Calculated properties

When a neutral missing Ta atom (site 2 of 2) in HfTa₂Nb₃C₆ (#156) (48-atom cell) is calculated with HISS, the density of states within about 0.4 eV of the Fermi level is 0.235 states/eV per atom.
When As-site Sn in Nb₂BAs (#194) (1 in 8) is calculated with hybrid DFT (HSE06), the density of states within about 0.4 eV of the Fermi level is 0.257 states/eV per atom.
We ran mBEEF on WSi₄C₅ (#156) and found that its density of states within about 0.4 eV of the Fermi level is 0.191 states/eV per atom.
We ran r2SCAN+rVV10 on Ti4N (Cmmm) and found that its density of states within about 0.4 eV of the Fermi level is 0.745 states/eV per atom.
When NiAs-type IrSn (#194) is calculated with DFT (LDA), the density of states within about 0.4 eV of the Fermi level is 0.440 states/eV per atom.
When La8PtAu2 (C2/m) is calculated with HSE12s, the density of states within about 0.4 eV of the Fermi level is 0.814 states/eV per atom.
We ran optB88-vdW on ordered CaAl₃.₅Ga₀.₅ (#21) and found that its density of states within about 0.4 eV of the Fermi level is 0.327 states/eV per atom.
We ran HSEsol on Cu3SbSe4 (P-43m) and found that its density of states within about 0.4 eV of the Fermi level is 0.194 states/eV per atom.
When a neutral N vacancy (next to 3 Nb and 3 W) in TiNbWN3 (P3m1) (24-atom cell) is calculated with DFT (LDA), the density of states within about 0.4 eV of the Fermi level is 0.498 states/eV per atom.
We ran DFT (r2SCAN) on In-site Pb in ordered ZrPdAgIn₀.₅Al₀.₅ (#115) (1 in 4) and found that its density of states within about 0.4 eV of the Fermi level is 0.361 states/eV per atom.
When MnRe₅Cd₂Ge₄ (#65) is calculated with r2SCAN+rVV10 (remark: not the ground state), the density of states within about 0.4 eV of the Fermi level is 0.537 states/eV per atom, the spin polarisation near the Fermi level is -12.82 % and the largest spin moment on one atom is 3.650 μB.
When Si-site Cd in NiSi₂ (#225) (1 in 32) is calculated with DFT-PBEsol (remark: doubtful), the density of states within about 0.4 eV of the Fermi level is 0.306 states/eV per atom.